{"compound": "CuAu5", "space_group": "P-62m, No. 189", "system": "(10-10) surface plane, d_slab = 12.7 Å", "method": "optB88-vdW", "calculated band gap [eV]": 0.00}